PBEsol run on wurtzite AlN co-doped with B (8.33% of cation sites) and Lu (8.33% of cation sites), stress-free, one quasi-random Al40B4Lu4N48 cell (remark: the same calculation in r2SCAN+rVV10 missed its lab check) finished: piezoelectric coupling coefficient k_t^2 = 8.3 %
r2SCAN run on wurtzite-type AlN with indium substituted on 8.33% of the cation sites, (0001) film at 0% biaxial strain, one quasi-random Al44In4N48 cell (remark: the same calculation in r2SCAN+rVV10 missed its lab check) finished: piezoelectric coupling coefficient k_t^2 = 5.9 %
PBEsol run on wurtzite AlN co-doped with In (4.17% of cation sites) and Y (4.17% of cation sites), stress-free, one quasi-random Al44In2Y2N48 cell (remark: the same calculation in r2SCAN+rVV10 missed its lab check) finished: piezoelectric coupling coefficient k_t^2 = 8.2 %
LDA run on wurtzite-type AlN with ytterbium substituted on 16.7% of the cation sites, stress-free, one quasi-random Al40Yb8N48 cell (remark: the same calculation in r2SCAN+rVV10 missed its lab check) finished: piezoelectric coupling coefficient k_t^2 = 12.9 %
r²SCAN+rVV10 run on wurtzite GaN co-doped with Sr (12.5% of cation sites) and Zr (12.5% of cation sites), stress-free, one quasi-random Ga36Sr6Zr6N48 cell (remark: not checked against measurements) finished: piezoelectric coupling coefficient k_t^2 = 3.0 %
r²SCAN+rVV10 run on wurtzite-type AlN with scandium substituted on 27.1% of the cation sites, (0001) film at -1% biaxial strain, one quasi-random Al35Sc13N48 cell (remark: this method missed its lab check) finished: piezoelectric coupling coefficient k_t^2 = 12.0 %
LDA run on columnar-ordered Sc-substituted wurtzite GaN (Sc on 33.3% of cation sites, filled columns parallel to the c axis), stress-free, Ga32Sc16N48 cell (remark: not checked against measurements) finished: piezoelectric coupling coefficient k_t^2 = 8.6 %
r²SCAN+rVV10 run on wurtzite-type AlN containing Zr at 6.25% of cation sites and charge-balancing cation vacancies at 2.08% of cation sites, (0001) film at -2% biaxial strain, one quasi-random Al44Zr3N48 cell (remark: this method missed its lab check) finished: piezoelectric coupling coefficient k_t^2 = 10.1 %
PBEsol run on wurtzite BeO with Zn on 16.7% of the cation sites, stress-free, one quasi-random Be40Zn8O48 cell (remark: not checked against measurements) finished: piezoelectric coupling coefficient k_t^2 = 0.9 %
HSE06 run on wurtzite AlN with Mg on 25% of the cation sites and Sn on 25% of the cation sites, stress-free, one quasi-random Al24Mg12Sn12N48 cell (remark: the same calculation in r2SCAN+rVV10 missed its lab check) finished: piezoelectric coupling coefficient k_t^2 = 8.6 %
LDA run on wurtzite GaN with Y on 25% of the cation sites, stress-free, one quasi-random Ga36Y12N48 cell (remark: not checked against measurements) finished: piezoelectric coupling coefficient k_t^2 = 9.2 %
r²SCAN+rVV10 run on wurtzite GaN with Be on 25% of the cation sites and Sn on 25% of the cation sites, stress-free, one quasi-random Ga24Be12Sn12N48 cell (remark: not checked against measurements) finished: piezoelectric coupling coefficient k_t^2 = 3.2 %